Calculated properties

Q: What does PBE0-D3(BJ)/SMD//B3LYP-D4 give for the aqueous cleavage of the Hf-N bond of Hf(NH2)3-NHHf(NH2)3 (a cluster model of a nitrogen-rich nitride of Hf) by HF with H3O⁺ (via initial addition of the incoming ligand to the metal, 1 M etchant as a preformed complex, 3 added explicit waters) (remark: this method missed its lab check; the change with temperature is unreliable; the metal has fewer neighbors than in many solids, so may react far more easily than its film; the metal may hold too few waters; ωB97M-V's barriers on metals are below measured ones; forms with a further bridge, which can be much lower, were left out)?
A: The lg(k/s⁻¹) per bond from Eyring theory at 80 °C and c(preassociated etchant) = 1 mol/L is 6.8.

Task: estimate the PBE0-D3(BJ)/SMD//B3LYP-D4 result for HF-induced Si–Si bond scission in the silicon model cluster SiH2(OH)–Si(SiH3)3 in the aqueous phase (3 extra explicit H2O, [etchant] = 1 M, associative pathway) (remark: this method missed its lab check; the change with temperature is unreliable).
Answer: per-bond log10 TST rate (rate in s⁻¹) for 1 M etchant at T = 80 °C 3.4

Task: estimate the ωB97M-V/C-PCM//B3LYP-D4 result for aqueous Ge-H scission on germanium (GeH(GeH3)(OH)-H cluster) with F⁻ as the etching species (3 extra explicit H2O, [etchant] = 1 M, associative pathway) (remark: this method missed its lab check; the change with temperature is unreliable; rough, as its top isn't a saddle; ωB97M-V's barriers for Ge and SiGe are far above those from measured etch rates).
Answer: per-bond log10 TST rate (rate in s⁻¹) for 1 M etchant at T = 80 °C -9.5

Task: estimate the LC-ωPBE-D3(BJ)/SMD//B3LYP-D4 result for the aqueous oxidation of the Si-Si bond of SiH-Si under the dimer of a nine-atom cage cut from Si(100) and capped with H (a cluster model of silicon) by peracetic acid (one-step oxidation pathway at c_etchant = 1 M, model with 3 additional explicit H₂O) (remark: this method missed its lab check; the change with temperature is unreliable).
Answer: per-bond log10 TST rate (rate in s⁻¹) for 1 M etchant at T = 80 °C -8.2

Task: estimate the LC-ωPBE-D3(BJ)/SMD//B3LYP-D4 result for the breaking of the In-As bond in a cluster model of InAs, In(OH)2(H2O)-AsH2, on reaction with HCl in the aqueous phase (via initial addition of the incoming ligand to the metal, 1 M etchant as a preformed complex, 3 added explicit waters) (remark: this method missed its lab check; the change with temperature is unreliable; the metal has fewer neighbors than in many solids, so may react far more easily than its film; the metal may hold too few waters; ωB97M-V's barriers on metals are below measured ones).
Answer: lg(k/s⁻¹) per bond from Eyring theory at 80 °C and c(preassociated etchant) = 1 mol/L -0.1

Task: estimate the ωB97M-V/C-PCM//B3LYP-D4 result for Si-N bond breaking by H2O (aqueous, Si3N4 cluster model Si(OH)3-NH2) (extra explicit H2O: 2, medium: pure water, mechanism: associative) (remark: this method missed its lab check; the change with temperature is unreliable; ωB97M-V's Si-N barriers are far below those from measured etch rates).
Answer: log10 k (Eyring, per bond, k in s⁻¹, 80 °C, pure water) 1.9 and log10 k (Eyring, per bond, k in s⁻¹, 160 °C, pure water) 2.2

Task: estimate the ωB97M-V/C-PCM//B3LYP-D4 result for the aqueous cleavage of the Si-O bond of Si(OH)3-OH by HF2⁻ (1 further explicit water, etchant at 1 mol/L, associative path) (remark: this method missed its lab check; the change with temperature is unreliable; with so few waters the separated reactants lie too high, so the etchant seems too reactive).
Answer: per-bond log10 TST rate (rate in s⁻¹) for 1 M etchant at T = 80 °C 6.0

Task: estimate the PBE0-D3(BJ)/SMD//B3LYP-D4 result for the aqueous cleavage of the Si-O bond of Si(OSiH3)(OH)2-OSiH3 (a cluster model of SiO2) by water (3 further explicit waters, in pure water, associative path) (remark: this method missed its lab check; the change with temperature is unreliable).
Answer: log10 k (Eyring, per bond, k in s⁻¹, 80 °C, pure water) -1.5 and log10 k (Eyring, per bond, k in s⁻¹, 160 °C, pure water) -0.8

Q: What does LC-ωPBE-D3(BJ)/SMD//B3LYP-D4 give for the aqueous cleavage of the Si-Ge bond of Si(OSiH3)(GeH3)2-GeH3 (a cluster model of SiGe under its native oxide) by OH⁻ (3 further explicit waters, etchant at 1 mol/L, associative path) (remark: this method missed its lab check; the change with temperature is unreliable; rough, as its top isn't a saddle; ωB97M-V's barriers for Ge and SiGe are far above those from measured etch rates)?
A: The per-bond log10 TST rate (rate in s⁻¹) for 1 M etchant at T = 80 °C is 5.6.

Q: What does r2SCAN-D4/SMD//B3LYP-D4 give for hydrolysis of the Ge–Ge bond in the SiGe cluster model Ge(SiH3)2(OH)-GeH3 in aqueous solution (extra explicit H2O: 3, medium: pure water, mechanism: associative) (remark: this method missed its lab check; the change with temperature is unreliable; ωB97M-V's barriers for Ge and SiGe are far above those from measured etch rates)?
A: The log10 k (Eyring, per bond, k in s⁻¹, 80 °C, pure water) is -8.7 and the log10 k (Eyring, per bond, k in s⁻¹, 160 °C, pure water) is -6.3.

Task: estimate the LC-ωPBE-D3(BJ)/SMD//B3LYP-D4 result for the reaction of the F⁻ anion with SiH2(OH)–Ge(GeH3)3 (model compound for SiGe) that cleaves the Si–Ge linkage in water (3 extra explicit H2O, [etchant] = 1 M, associative pathway) (remark: this method missed its lab check; the change with temperature is unreliable; ωB97M-V's barriers for Ge and SiGe are far above those from measured etch rates).
Answer: per-bond log10 TST rate (rate in s⁻¹) for 1 M etchant at T = 80 °C 2.7

Q: What does LC-ωPBE-D3(BJ)/SMD//B3LYP-D4 give for the aqueous cleavage of the Si-N bond of Si(NHSiH3)2(OH)-NHSiH3 (a cluster model of silicon nitride) by HF with acetic acid (3 further explicit waters, etchant at 1 mol/L, its parts already together, associative path) (remark: this method missed its lab check; the change with temperature is unreliable; ωB97M-V's Si-N barriers are far below those from measured etch rates)?
A: The lg(k/s⁻¹) per bond from Eyring theory at 80 °C and c(preassociated etchant) = 1 mol/L is 5.8.

Q: What does LC-ωPBE-D3(BJ)/SMD//B3LYP-D4 give for the aqueous cleavage of the Si-O bond of SiF3-OSiH3 (a cluster model of SiO2) by HF with acetic acid (3 further explicit waters, etchant at 1 mol/L, its parts already together, associative path) (remark: this method missed its lab check; the change with temperature is unreliable)?
A: The lg(k/s⁻¹) per bond from Eyring theory at 80 °C and c(preassociated etchant) = 1 mol/L is 7.2.

Task: estimate the r2SCAN-D4/SMD//B3LYP-D4 result for the breaking of the Si-O bond in a cluster model of SiO2, Si(OH)3-OSiH3, on reaction with HF in the aqueous phase (3 extra explicit H2O, [etchant] = 1 M, associative pathway) (remark: this method missed its lab check; the change with temperature is unreliable).
Answer: per-bond log10 TST rate (rate in s⁻¹) for 1 M etchant at T = 80 °C 4.0

Q: What does PBE0-D3(BJ)/SMD//B3LYP-D4 give for Si-H cleavage by OH⁻(aq) in SiH2F-H (3 extra explicit H2O, [etchant] = 1 M, associative pathway) (remark: this method missed its lab check; the change with temperature is unreliable)?
A: The per-bond log10 TST rate (rate in s⁻¹) for 1 M etchant at T = 80 °C is 5.5.

Task: estimate the PBE0-D3(BJ)/SMD//B3LYP-D4 result for H2PO4⁻-assisted hydrolysis of the Si–N bond in SiF3-NHSiH3 (a silicon nitride cluster model) in aqueous solution (3 extra explicit H2O, [etchant] = 1 M, associative pathway) (remark: this method missed its lab check; the change with temperature is unreliable; ωB97M-V's Si-N barriers are far below those from measured etch rates).
Answer: per-bond log10 TST rate (rate in s⁻¹) for 1 M etchant at T = 80 °C 6.5 and per-bond log10 TST rate (rate in s⁻¹) for 1 M etchant at T = 160 °C 7.3

Q: What does ωB97M-V/C-PCM//B3LYP-D4 give for the Ge(OH)3-SiH3 + CH3C(O)OOH reaction in water (Ge-Si bond oxidation, cluster model of SiGe) (3 extra explicit H2O, [etchant] = 1 M, multistep oxidation pathway) (remark: this method missed its lab check; the change with temperature is unreliable; ωB97M-V's barriers for Ge and SiGe are far above those from measured etch rates)?
A: The per-bond log10 TST rate (rate in s⁻¹) for 1 M etchant at T = 80 °C is -0.2.

Q: What does ωB97M-V/C-PCM//B3LYP-D4 give for the aqueous cleavage of the Ga-O bond of Ga(OH)2(H2O)-OIn(OH)2(H2O) (a cluster model of an oxide of In, Ga, Zn or Sn, such as IGZO or ITO) by HF with H3O⁺ (via initial addition of the incoming ligand to the metal, 1 M etchant as a preformed complex, 3 added explicit waters) (remark: this method missed its lab check; the change with temperature is unreliable; the metal has fewer neighbors than in many solids, so may react far more easily than its film; the metal may hold too few waters; ωB97M-V's barriers on metals are below measured ones; forms with a further bridge, which can be much lower, were left out)?
A: The lg(k/s⁻¹) per bond from Eyring theory at 80 °C and c(preassociated etchant) = 1 mol/L is 3.2.

Q: What does r2SCAN-D4/SMD//B3LYP-D4 give for OH⁻-induced Ge–O bond breaking in the oxidized-SiGe model compound Ge(OH)3-OSiH3 in water (3 extra explicit H2O, [etchant] = 1 M, associative pathway) (remark: this method missed its lab check; the change with temperature is unreliable)?
A: The per-bond log10 TST rate (rate in s⁻¹) for 1 M etchant at T = 80 °C is 8.9.

Q: What does r2SCAN-D4/SMD//B3LYP-D4 give for the wet-etch step in which aqueous HF2⁻ cleaves the SiC or SiCO model cluster Si(OH)3-CH2SiH3 at the Si-C bond (6 extra explicit H2O, [etchant] = 1 M, associative pathway) (remark: this method missed its lab check; the change with temperature is unreliable)?
A: The per-bond log10 TST rate (rate in s⁻¹) for 1 M etchant at T = 80 °C is -9.3.

Task: estimate the ωB97M-V/C-PCM//B3LYP-D4 result for the aqueous cleavage of the Si-N bond of Si(OH)2-NH in the ring Si(OH)2NH(SiH2NH)3 (a cluster model of silicon nitride) by water (helped by H3PO4) (3 further explicit waters, etchant at 1 mol/L, associative path) (remark: this method missed its lab check; the change with temperature is unreliable; ωB97M-V's Si-N barriers are far below those from measured etch rates).
Answer: per-bond log10 TST rate (rate in s⁻¹) for 1 M etchant at T = 80 °C 1.3 and per-bond log10 TST rate (rate in s⁻¹) for 1 M etchant at T = 160 °C 1.3

Task: estimate the PBE0-D3(BJ)/SMD//B3LYP-D4 result for the cleavage by aqueous HCl of the Sn–N bond in a Sn(OH)3-NHSn(OH)3 cluster modeling the oxidized surface of tin nitride (via initial addition of the incoming ligand to the metal, 1 M etchant as a preformed complex, 3 added explicit waters) (remark: this method missed its lab check; the change with temperature is unreliable; the metal has fewer neighbors than in many solids, so may react far more easily than its film; the metal may hold too few waters; ωB97M-V's barriers on metals are below measured ones; forms with a further bridge, which can be much lower, were left out).
Answer: lg(k/s⁻¹) per bond from Eyring theory at 80 °C and c(preassociated etchant) = 1 mol/L 5.3

Q: What does PBE0-D3(BJ)/SMD//B3LYP-D4 give for Sn–O bond cleavage in Sn(OH)3-OSn(OH)3 (a cluster model of SnO2) by OH⁻ in aqueous solution (1 further explicit water, etchant at 1 mol/L, hydrolysis) (remark: this method missed its lab check; the change with temperature is unreliable; the metal has fewer neighbors than in many solids, so may react far more easily than its film; the metal may hold too few waters; with so few waters the separated reactants lie too high, so the etchant seems too reactive; ωB97M-V's barriers on metals are below measured ones; forms with a further bridge, which can be much lower, were left out)?
A: The per-bond log10 TST rate (rate in s⁻¹) for 1 M etchant at T = 80 °C is 7.0.

Q: What does ωB97M-V/C-PCM//B3LYP-D4 give for the breaking of the Sn-O bond in a cluster model of SnO2, Sn(OH)3-OSn(OH)3, on reaction with HBr in the aqueous phase (via initial addition of the incoming ligand to the metal, 1 M etchant as a preformed complex, 3 added explicit waters) (remark: this method missed its lab check; the change with temperature is unreliable; the metal has fewer neighbors than in many solids, so may react far more easily than its film; the metal may hold too few waters; ωB97M-V's barriers on metals are below measured ones; forms with a further bridge, which can be much lower, were left out)?
A: The lg(k/s⁻¹) per bond from Eyring theory at 80 °C and c(preassociated etchant) = 1 mol/L is 5.6.